Computed values

Within LC-ωPBE-D3(BJ)/SMD//B3LYP-D4, the aqueous cleavage of the Si-O bond of Si(OSiH3)2F-OSiH3 (a cluster model of SiO2) by water (helped by acetic acid) (associative attack at 1 molar etchant, with 3 more water molecules included explicitly) (remark: this method missed its lab check) is found to have a Gibbs free energy of the reactant complex relative to the separated reactants at 25 °C of 29.1 kJ/mol, a first transition-state free energy referenced to the reactants at infinite separation (silicon–oxygen bond formation, 25 °C) of 50.6 kJ/mol, a ΔGIM relative to the sum of the isolated reactants (adduct intermediate, T = 25 °C) of 38.8 kJ/mol, a free energy of the second transition state (Si–O bond breaking and 2 hydrogen transfers) with respect to the isolated reactants at 25 °C of 58.9 kJ/mol and a ΔG of the product complex vs. separated reactants (25 °C) of 29.6 kJ/mol.
Within LC-ωPBE-D3(BJ)/SMD//B3LYP-D4, the aqueous cleavage of the Ti-N bond of Ti(OOH)(OH)2-NHTi(OH)3 (a cluster model of titanium nitride in peroxide) by H2O2 (keeping its O-O bond) (3 added explicit waters, c(etchant) = 1 mol/L, via initial addition of the new group to the metal) (remark: this method missed its lab check; includes the metal's uptake of water; the metal may hold too few waters; forms with a further bridge, which can be much lower, were left out) is found to have a Gibbs free energy of the reactant complex relative to the separated reactants at 25 °C of 2.3 kJ/mol, a free-energy difference at 25 °C (first intermediate, with the bond intact and a non-water entering group attached to the metal, minus separated reactants) of 9.0 kJ/mol, a relative Gibbs energy ΔG of INT2 (bond uncleaved, incoming non-water group bound to the metal, 25 °C, separated reactants as zero) of -20.8 kJ/mol, a free energy of the third activated complex (H transfer) relative to the sum of the individual reactant free energies at 25 °C of -16.6 kJ/mol and a Gibbs energy ΔG at 25 °C of the third intermediate referenced to the separated reactants (uncleaved bond, new ligand other than water at the metal centre) of -52.9 kJ/mol.
Within LC-ωPBE-D3(BJ)/SMD//B3LYP-D4, the aqueous oxidation of the Ge-Ge bond of GeH3-GeH3 (a cluster model of germanium) by H2O2 with F⁻ (concerted oxidation pathway, 3 extra explicit waters, 1 mol L⁻¹ pre-associated etchant) (remark: this method missed its lab check) is found to have a Gibbs free energy of the reactant complex relative to the separated reactants at 25 °C of 18.9 kJ/mol, a Gibbs energy of the transition state relative to the separated reactants (2 Ge-O bonds form, Ge-Ge breaks, O-O breaks and H transfer, 25 °C) of 188.4 kJ/mol and a ΔG of the product complex vs. separated reactants (25 °C) of -324.2 kJ/mol.
the aqueous cleavage of the Si-O bond of Si(C(CH3)3)(CH3)2-OSiH3 (a cluster model of a silylated oxide or low-k film) by HF with H3O⁺ (3 additional explicit water molecules, 1 M preassociated etchant, direct pathway without adduct formation) was studied in ωB97M-V/C-PCM//B3LYP-D4 (remark: this method missed its lab check), where its Gibbs free energy of the reactant complex relative to the separated reactants at 25 °C equals 25.3 kJ/mol, its free energy of activation for Si–F bond formation with Si–O bond cleavage and 3 hydrogen transfers at 25 °C, measured from the isolated reactants equals 102.8 kJ/mol and its ΔG of the product complex vs. separated reactants (25 °C) equals 10.5 kJ/mol.
Within ωB97M-V/SMD//B3LYP-D4, the aqueous cleavage of the Si-C bond of SiF3-CH=CH2 (a cluster model of a low-k film, as made or after a plasma) by acid hydrolysis with H3O⁺ (associative attack at 1 molar etchant, with 3 more water molecules included explicitly) (remark: this method missed its lab check; probably too high, as the hydronium must stay beside the bond) is found to have a Gibbs free energy of the reactant complex relative to the separated reactants at 25 °C of 36.7 kJ/mol, a ΔGIM relative to the sum of the isolated reactants (adduct intermediate, T = 25 °C) of 56.6 kJ/mol, a Gibbs energy of the second transition state relative to the separated reactants (Si-O forms, Si-C breaks and 2 H transfers, 25 °C) of 148.4 kJ/mol and a ΔG of the product complex vs. separated reactants (25 °C) of -35.3 kJ/mol.
the wet-etch step in which HCl in water breaks the Cd-S bond of the CdS cluster model Cd(OH)(H2O)2-SH (microsolvated by 3 additional H2O, c(preassociated etchant) = 1 mol/L, entering ligand first adds to the metal center) was studied in PBE0-D3(BJ)/SMD//B3LYP-D4 (remark: this method missed its lab check; includes the metal's uptake of water; the metal may hold too few waters), where its Gibbs free energy of the reactant complex relative to the separated reactants at 25 °C equals -68.3 kJ/mol, its first transition-state free energy referenced to the reactants at infinite separation (cadmium–chlorine bond formation, 25 °C) equals -59.7 kJ/mol, its Gibbs free energy of the intermediate (bond intact, new non-water ligand on the metal) relative to the separated reactants at 25 °C equals -89.7 kJ/mol, its Gibbs energy at 25 °C of the second transition state, where the cadmium–sulfur bond breaks, referenced to infinitely separated reactants equals -22.3 kJ/mol and its ΔG of the product complex vs. separated reactants (25 °C) equals -29.9 kJ/mol.
Within LC-ωPBE-D3(BJ)/SMD//B3LYP-D4, F⁻-induced Si–O bond scission in Si(CH3)2(OH)–OSi(OH)3 (low-k SiCOH cluster model) in aqueous solution (associative attack at 1 molar etchant, with 3 more water molecules included explicitly) (remark: this method missed its lab check) is found to have a Gibbs free energy of the reactant complex relative to the separated reactants at 25 °C of 9.4 kJ/mol, a ΔGIM relative to the sum of the isolated reactants (adduct intermediate, T = 25 °C) of 63.4 kJ/mol, a Gibbs energy at 25 °C of the second transition state, where the silicon–oxygen bond breaks, referenced to infinitely separated reactants of 83.4 kJ/mol and a ΔG of the product complex vs. separated reactants (25 °C) of 41.7 kJ/mol.
H3O⁺-assisted cleavage of the Si–O bond by HF in water for the SiH2(GeH3)-OH cluster model of SiGe (3 extra explicit H2O, [preassociated etchant] = 1 M, associative mechanism) was studied in ωB97M-V/SMD//B3LYP-D4 (remark: this method missed its lab check), where its Gibbs free energy of the reactant complex relative to the separated reactants at 25 °C equals 25.1 kJ/mol, its ΔG_TS1 vs. isolated reactants (Si–F bond making plus 3 H transfers, T = 25 °C) equals 45.9 kJ/mol, its ΔGIM relative to the sum of the isolated reactants (adduct intermediate, T = 25 °C) equals 1.5 kJ/mol and its ΔG of the product complex vs. separated reactants (25 °C) equals -3.4 kJ/mol.
Within LC-ωPBE-D3(BJ)/SMD//B3LYP-D4, the aqueous cleavage of the Si-O bond of Si(OH)3-OPO(OH)2 (a cluster model of phosphosilicate glass) by HF2⁻ with NH4⁺ (3 extra explicit H2O, [preassociated etchant] = 1 M, associative mechanism) (remark: this method missed its lab check) is found to have a Gibbs free energy of the reactant complex relative to the separated reactants at 25 °C of -24.9 kJ/mol, a ΔG_TS1 vs. isolated reactants (Si–F bond making plus 2 H transfers, T = 25 °C) of 11.0 kJ/mol, a ΔGIM relative to the sum of the isolated reactants (adduct intermediate, T = 25 °C) of -26.1 kJ/mol, a Gibbs free energy of TS2 (Si–O bond cleavage with H transfer) relative to the separated reactants at 25 °C of -14.9 kJ/mol and a ΔG of the product complex vs. separated reactants (25 °C) of -33.8 kJ/mol.
the wet-etch step in which HF in water breaks the Si-O bond of the SiO2 cluster model Si(OH)2F-OSiH3 (associative attack at 1 molar etchant, with 6 more water molecules included explicitly) was studied in ωB97M-V/SMD//B3LYP-D4 (remark: this method missed its lab check), where its Gibbs free energy of the reactant complex relative to the separated reactants at 25 °C equals 17.4 kJ/mol, its first transition-state free energy referenced to the reactants at infinite separation (silicon–fluorine bond formation, 25 °C) equals 33.4 kJ/mol, its relative Gibbs energy of intermediate 1 (adduct, 25 °C, separated reactants = 0) equals 15.3 kJ/mol, its ΔG‡(TS2, H transfer) measured from the separated reactants at 25 °C equals 33.9 kJ/mol, its second-intermediate free energy referenced to the free reactants (adduct, 25 °C) equals 30.9 kJ/mol and its Gibbs free energy of TS3 (Si-O bond cleavage) relative to the separated reactants at 25 °C equals 33.0 kJ/mol.
H3PO4-assisted hydrolysis of the Ge–Ge bond in the germanium cluster model Ge(GeH3)3-GeH3 in aqueous solution (reactants plus 3 explicit H2O, etchant conc. 1 M, direct non-adduct route) was studied in LC-ωPBE-D3(BJ)/SMD//B3LYP-D4 (remark: this method missed its lab check), where its Gibbs free energy of the reactant complex relative to the separated reactants at 25 °C equals 23.0 kJ/mol, its G_rel of the first TS (Ge-O forming, Ge-Ge breaking) at 25 °C, referenced to the free reactants equals 189.7 kJ/mol and its G_rel of the intermediate after bond scission and attachment of a new group to the center (25 °C, reference: separated reactants) equals 181.4 kJ/mol.
the wet-etch step in which NH3 in water breaks the In-O bond of the In2O3 cluster model In(OH)2(H2O)-OIn(OH)2(H2O) (3 added explicit waters, c(etchant) = 1 mol/L, via initial addition of the new group to the metal) was studied in ωB97M-V/SMD//B3LYP-D4 (remark: this method missed its lab check; includes the metal's uptake of water; the metal may hold too few waters; forms with a further bridge, which can be much lower, were left out), where its Gibbs free energy of the reactant complex relative to the separated reactants at 25 °C equals -40.9 kJ/mol and its first transition-state free energy referenced to the reactants at infinite separation (indium–nitrogen bond formation, 25 °C) equals -22.0 kJ/mol.